Simulation summary

pre-addition complex of RuOF4 with H2O en route to Ru(OH)2F4 in the gas phase, in the singlet electronic state / ωB97X-D3(BJ) (ωB97X-V for some structures) / entropy at 298 K and 1 bar relative to the separated reactants: -129.6 J/(mol K)